Simulation summary

formula	system	method	calculated electronic band gap [eV]
Sc2InN3	(001) film, about 10 Å thick ({110} on the underlying cubic axes), with Ga for the outermost Sc	revPBE	0.00